First-principles data

We ran PET-OMat-S+D3(BJ) (machine-learned potential) on orthorhombic MgGeN2 in Pna21 and found that its energy of formation is -0.75 eV/atom.
We ran GGA-PBE on hcp manganese in P63/mmc (remark: without LO-TO splitting) and found that its top optical phonon is 136 cm-1.
We ran GGA-PBEsol on GaSc5N6 in P2/m (constrained to the Sc5InN6 lattice) and found that its calculated band gap is 0.29 eV.
As measured, ZrO2 (phase not stated) has a density of 6.1 g/cm³ (structural zirconia ceramic). When anatase-type ZrO2 in I41/amd is calculated with GGA-PBEsol, the density is 4.796 g/cm³, the mean distance to the nearest neighbour is 2.067 Å, the lattice constant a is 4.001 Å, the lattice constant c is 10.66 Å and the shortest distance from Zr to another atom is 2.067 Å.